DFT results

LDA on r2SCAN+rVV10 geometries gives an Mg_Al + O_N complex at the (11-20)-plane 180° domain wall in wurtzite AlN (the armchair inversion boundary, charge 0, defect at (0.333, 0.667, 0) and (-0.333, 0.333, 0) of the non-polar parent's cell, one defect per 107 Å² of wall) (remark: not checked against measurements) a trapping energy of the defect at the domain wall, positive if attractive of 0.110 eV and an absolute value of the defect energy difference between the two domains of 0.000 eV.
HSE06 on r2SCAN+rVV10 geometries predicts that Yb in place of Ga at the 180° domain wall on (10-10) in wurtzite GaN (the zigzag inversion boundary IDB*, charge 0, one defect per 99 Å² of wall) (remark: not checked against measurements) has a trapping energy of the defect at the domain wall, positive if attractive of 0.105 eV and an absolute value of the defect energy difference between the two domains of 0.000 eV.
LDA on r2SCAN+rVV10 geometries gives Mg in place of Al at the 180° domain wall on (21-30) in wurtzite AlN (an IDB* with a kink every 2½ cells, whose step moves those kinks, at -2% biaxial strain across the polar axis, charge -1, one defect per 81 Å² of wall) (remark: not checked against measurements; a deeper place may be missing; uncorrected for its images' field, which can attract the wall) a trapping energy of the defect at the domain wall, positive if attractive of 0.043 eV.
r2SCAN+rVV10 gives Zn dopant on the Al sublattice at the (21-30)-plane 180° domain wall in wurtzite AlN (an IDB* with a kink every 2½ cells, whose step moves those kinks, charge -1, one defect per 82 Å² of wall) (remark: not checked against measurements; uncorrected for its images' field, which can attract the wall) a trapping energy of the defect at the domain wall, positive if attractive of 0.037 eV and an absolute value of the defect energy difference between the two domains of 0.000 eV.
r2SCAN+rVV10 predicts that Sc_Ga–V_N pair at the 180° (10-10) DW in wurtzite-phase GaN (the zigzag inversion boundary IDB*, charge +1, defect at (0.333, 0.667, 0) and (-0.333, 0.333, 0) of the non-polar parent's cell, one defect per 99 Å² of wall) (remark: not checked against measurements; uncorrected for its images' field, which can attract the wall) has a trapping energy of the defect at the domain wall, positive if attractive of 0.413 eV and an absolute value of the defect energy difference between the two domains of 0.000 eV.
r2SCAN+rVV10 gives Ti dopant on the Al sublattice at the (11-20)-plane 180° domain wall in wurtzite AlN (the armchair inversion boundary, charge +1, one defect per 107 Å² of wall) (remark: not checked against measurements; uncorrected for its images' field, which can attract the wall) a trapping energy of the defect at the domain wall, positive if attractive of 0.076 eV and an absolute value of the defect energy difference between the two domains of 0.000 eV.
r2SCAN+rVV10 gives an Mg_Ga + O_N complex at the (10-10)-plane 180° domain wall in wurtzite GaN (the zigzag inversion boundary IDB*, charge 0, defect at (0.333, 0.667, 0) and (-0.333, 0.333, 0) of the non-polar parent's cell, one defect per 99 Å² of wall) (remark: not checked against measurements) a trapping energy of the defect at the domain wall, positive if attractive of 0.302 eV and an absolute value of the defect energy difference between the two domains of 0.000 eV.
HSE06 on r2SCAN+rVV10 geometries gives an interstitial O at the 180° domain wall on (010) in polar orthorhombic (Pca21) Hf0.5Zr0.5O2 (with the tetragonal pattern reversed and the polar layers in register, which is locally Pbca, cations ordered in planes that alternate along c, charge -2, defect at (0.5, 0, 1) of the non-polar parent's cell, one defect per 53 Å² of wall) (remark: not checked against measurements; the defect partly reverses its neighbours; the defect changes its form as the wall passes; a layer can be half reversed, so the wall's places are only nominal; the extra O can hold its layer partly reversed; uncorrected for its images' field, which can attract the wall) a trapping energy of the defect at the domain wall, positive if attractive of 0.023 eV.
r2SCAN on r2SCAN+rVV10 geometries gives Li dopant on the Al sublattice at the (10-10)-plane 180° domain wall in wurtzite AlN (the zigzag inversion boundary IDB*, charge -2, one defect per 93 Å² of wall) (remark: not checked against measurements; uncorrected for its images' field, which can attract the wall) a trapping energy of the defect at the domain wall, positive if attractive of 0.250 eV and an absolute value of the defect energy difference between the two domains of 0.000 eV.
HSE06 on r2SCAN+rVV10 geometries gives Ta dopant on the Ga sublattice at the (10-10)-plane 180° domain wall in wurtzite GaN (the zigzag inversion boundary IDB*, charge +2, one defect per 99 Å² of wall) (remark: not checked against measurements; uncorrected for its images' field, which can attract the wall) a trapping energy of the defect at the domain wall, positive if attractive of 0.200 eV and an absolute value of the defect energy difference between the two domains of 0.000 eV.
PBEsol on r2SCAN+rVV10 geometries gives H⁺ attached to O at the 180° (010) DW in polar o-phase HfO2 (Pca2_1) (with the tetragonal pattern kept and the polar layers in register, charge +1, defect at (0.25, 0.75, 0.25) of the non-polar parent's cell, 3-fold O site, one defect per 53 Å² of wall) (remark: not checked against measurements; the proton changes its anion as the wall passes; a lower form on the path isn't counted; uncorrected for its images' field, which can attract the wall) a trapping energy of the defect at the domain wall, positive if attractive of -0.009 eV.
LDA on r2SCAN+rVV10 geometries predicts that a proton bound to O at the 180° domain wall on (100) in tetragonal PbTiO3 (with a and b clamped to SrTiO3, charge +1, defect at (0, 0.5, 0.5) of the non-polar parent's cell, one defect per 65 Å² of wall) (remark: not checked against measurements; uncorrected for its images' field, which can attract the wall) has a trapping energy of the defect at the domain wall, positive if attractive of 0.172 eV and an absolute value of the defect energy difference between the two domains of 0.030 eV.
PBEsol on r2SCAN+rVV10 geometries gives Ti substituting for Hf at the 180° domain wall on (100) in ferroelectric orthorhombic (Pca2_1) HfO2 (with the tetragonal pattern kept and the polar layers in register, charge 0, defect at (0, 0, 0) of the non-polar parent's cell, one defect per 51 Å² of wall) (remark: not checked against measurements; the fixed cell favours places midway through a step) a trapping energy of the defect at the domain wall, positive if attractive of 0.121 eV.
PBEsol on r2SCAN+rVV10 geometries predicts that Sc in place of Al at the 180° domain wall on (21-30) in wurtzite AlN (an IDB* with a kink every 2½ cells, whose step moves those kinks, charge 0, one defect per 123 Å² of wall) (remark: not checked against measurements) has a trapping energy of the defect at the domain wall, positive if attractive of 0.090 eV and an absolute value of the defect energy difference between the two domains of 0.000 eV.
PBEsol on r2SCAN+rVV10 geometries gives Ga dopant on the Zn sublattice at the (11-20)-plane 180° domain wall in wurtzite ZnO (the armchair inversion boundary, charge +1, one defect per 116 Å² of wall) (remark: not checked against measurements; uncorrected for its images' field, which can attract the wall) a trapping energy of the defect at the domain wall, positive if attractive of 0.031 eV and an absolute value of the defect energy difference between the two domains of 0.003 eV.
HSE06 on r2SCAN+rVV10 geometries predicts that V_O at a (21-30) 180° domain wall in wurtzite ZnO (an IDB* with a kink every 2½ cells, whose step moves those kinks, charge 0, one defect per 89 Å² of wall) (remark: not checked against measurements) has a trapping energy of the defect at the domain wall, positive if attractive of 0.108 eV and an absolute value of the defect energy difference between the two domains of 0.003 eV.
r2SCAN on r2SCAN+rVV10 geometries predicts that substitutional Na on the Pb site at the 180° domain wall lying in the (100) plane of tetragonal PbTiO3 (with a and b clamped to SrTiO3, charge -1, defect at (0, 0, 0) of the non-polar parent's cell, one defect per 65 Å² of wall) (remark: not checked against measurements; uncorrected for its images' field, which can attract the wall) has a trapping energy of the defect at the domain wall, positive if attractive of 0.108 eV and an absolute value of the defect energy difference between the two domains of 0.000 eV.
LDA on r2SCAN+rVV10 geometries gives a vacant O site at the (100)-oriented 180° domain wall in tetragonal-phase PbTiO3 (with a and b clamped to SrTiO3, charge +2, defect at (0.5, 0.5, 0) of the non-polar parent's cell, one defect per 145 Å² of wall) (remark: not checked against measurements; uncorrected for its images' field, which can attract the wall) a trapping energy of the defect at the domain wall, positive if attractive of 0.324 eV and an absolute value of the defect energy difference between the two domains of 0.000 eV.
r2SCAN+rVV10 gives B dopant on the Al sublattice at the (21-30)-plane 180° domain wall in wurtzite AlN (an IDB* with a kink every 2½ cells, whose step moves those kinks, charge 0, one defect per 82 Å² of wall) (remark: not checked against measurements) a trapping energy of the defect at the domain wall, positive if attractive of 0.217 eV and an absolute value of the defect energy difference between the two domains of 0.000 eV.
PBEsol on r2SCAN+rVV10 geometries predicts that La substituting for Hf at the 180° domain wall on (100) in ferroelectric orthorhombic (Pca2_1) HfO2 (with the tetragonal pattern kept and the polar layers in register, charge -1, defect at (0.5, 0, 0.5) of the non-polar parent's cell, one defect per 51 Å² of wall) (remark: not checked against measurements; the fixed cell favours places midway through a step; uncorrected for its images' field, which can attract the wall) has a trapping energy of the defect at the domain wall, positive if attractive of 0.078 eV.
r2SCAN+rVV10 gives Mg dopant on the Ga sublattice at the (10-10)-plane 180° domain wall in wurtzite GaN (the zigzag inversion boundary IDB*, charge -1, one defect per 99 Å² of wall) (remark: not checked against measurements; uncorrected for its images' field, which can attract the wall) a trapping energy of the defect at the domain wall, positive if attractive of 0.101 eV and an absolute value of the defect energy difference between the two domains of 0.000 eV.
r2SCAN on r2SCAN+rVV10 geometries predicts that Y on the Hf sublattice paired with a missing O atom at the 180° ferroelectric domain wall on (100) in polar orthorhombic (Pca2₁) HfO2 (with the tetragonal pattern kept and the polar layers in register, charge +1, defect at (0.5, 0, 0.5) and (0.25, -0.25, 0.25) of the non-polar parent's cell, 3-fold O site, one defect per 51 Å² of wall) (remark: not checked against measurements; the wall slides freely from some places; the fixed cell favours places midway through a step; uncorrected for its images' field, which can attract the wall) has a trapping energy of the defect at the domain wall, positive if attractive of 0.484 eV.
r2SCAN+rVV10 predicts that Al on the Hf sublattice paired with a missing O atom at the 180° ferroelectric domain wall on (100) in polar orthorhombic (Pca2₁) Hf0.5Zr0.5O2 (with the tetragonal pattern reversed and the polar layers in register, cations ordered in planes that alternate along c, charge +1, defect at (0, 0, 0) and (0.25, -0.25, -0.25) of the non-polar parent's cell, 3-fold O site, one defect per 51 Å² of wall) (remark: not checked against measurements; the defect partly reverses its neighbours; the defect changes its form as the wall passes; a layer can be half reversed, so the wall's places are only nominal; the wall slides freely from some places; the wall is held partway through a step, so it depends on the defects' spacing; uncorrected for its images' field, which can attract the wall) has a trapping energy of the defect at the domain wall, positive if attractive of 1.174 eV.
r2SCAN on r2SCAN+rVV10 geometries gives H⁺ attached to O at the 180° (010) DW in polar o-phase Hf0.5Zr0.5O2 (Pca2_1) (with the tetragonal pattern kept and the polar layers in register, cations ordered in planes that alternate along c, charge +1, defect at (0.25, 0.75, 0.25) of the non-polar parent's cell, 3-fold O site, one defect per 53 Å² of wall) (remark: not checked against measurements; the proton changes its anion as the wall passes; a lower form on the path isn't counted; uncorrected for its images' field, which can attract the wall) a trapping energy of the defect at the domain wall, positive if attractive of -0.003 eV.
PBEsol on r2SCAN+rVV10 geometries gives Gd on the Hf sublattice paired with a missing O atom at the 180° ferroelectric domain wall on (010) in polar orthorhombic (Pca2₁) HfO2 (with the tetragonal pattern reversed and the polar layers in register, which is locally Pbca, charge +1, defect at (0, 0, 0) and (0.25, -0.25, -0.25) of the non-polar parent's cell, 3-fold O site, one defect per 53 Å² of wall) (remark: not checked against measurements; the defect partly reverses its neighbours; the defect changes its form as the wall passes; a layer can be half reversed, so the wall's places are only nominal; the defect's form is only metastable; uncorrected for its images' field, which can attract the wall) a trapping energy of the defect at the domain wall, positive if attractive of -0.055 eV.
r2SCAN+rVV10 gives Ta substituting for Hf at the 180° domain wall on (010) in ferroelectric orthorhombic (Pca2_1) HfO2 (with the tetragonal pattern reversed and the polar layers in register, which is locally Pbca, charge +1, defect at (0, 0, 0) of the non-polar parent's cell, one defect per 53 Å² of wall) (remark: not checked against measurements; uncorrected for its images' field, which can attract the wall) a trapping energy of the defect at the domain wall, positive if attractive of -0.004 eV and an absolute value of the defect energy difference between the two domains of 0.000 eV.
HSE06 on r2SCAN+rVV10 geometries predicts that W substituting for Zr at the 180° domain wall on (010) in ferroelectric orthorhombic (Pca2_1) ZrO2 (with the tetragonal pattern reversed and the polar layers in register, which is locally Pbca, charge +2, defect at (0, 0, 0) of the non-polar parent's cell, one defect per 54 Å² of wall) (remark: not checked against measurements; uncorrected for its images' field, which can attract the wall) has a trapping energy of the defect at the domain wall, positive if attractive of -0.012 eV and an absolute value of the defect energy difference between the two domains of 0.001 eV.
r2SCAN+rVV10 gives Hf dopant on the Ga sublattice at the (21-30)-plane 180° domain wall in wurtzite GaN (an IDB* with a kink every 2½ cells, whose step moves those kinks, charge +1, one defect per 87 Å² of wall) (remark: not checked against measurements; uncorrected for its images' field, which can attract the wall) a trapping energy of the defect at the domain wall, positive if attractive of 0.123 eV and an absolute value of the defect energy difference between the two domains of 0.000 eV.
HSE06 on r2SCAN+rVV10 geometries gives Sr in place of Hf paired with a vacancy of O at the 180° domain wall on (010) in polar orthorhombic (Pca21) HfO2 (with the tetragonal pattern reversed and the polar layers in register, which is locally Pbca, charge 0, defect at (0, 0, 0) and (0.25, -0.25, 0.25) of the non-polar parent's cell, 3-fold O site, one defect per 53 Å² of wall) (remark: not checked against measurements) a trapping energy of the defect at the domain wall, positive if attractive of 0.114 eV and an absolute value of the defect energy difference between the two domains of 0.001 eV.
HSE06 on r2SCAN+rVV10 geometries predicts that Sr dopant on the Al sublattice at the (11-20)-plane 180° domain wall in wurtzite AlN (the armchair inversion boundary, charge -1, one defect per 107 Å² of wall) (remark: not checked against measurements; a deeper place may be missing; uncorrected for its images' field, which can attract the wall) has a trapping energy of the defect at the domain wall, positive if attractive of 0.059 eV.
HSE06 on r2SCAN+rVV10 geometries gives V_Ga at a (10-10) 180° domain wall in wurtzite GaN (the zigzag inversion boundary IDB*, charge -3, one defect per 99 Å² of wall) (remark: not checked against measurements; uncorrected for its images' field, which can attract the wall) a trapping energy of the defect at the domain wall, positive if attractive of 0.619 eV and an absolute value of the defect energy difference between the two domains of 0.000 eV.
HSE06 on r2SCAN+rVV10 geometries predicts that Si dopant on the Al sublattice at the (21-30)-plane 180° domain wall in wurtzite AlN (an IDB* with a kink every 2½ cells, whose step moves those kinks, at -2% biaxial strain across the polar axis, charge +1, one defect per 81 Å² of wall) (remark: not checked against measurements; uncorrected for its images' field, which can attract the wall) has a trapping energy of the defect at the domain wall, positive if attractive of 0.106 eV and an absolute value of the defect energy difference between the two domains of 0.000 eV.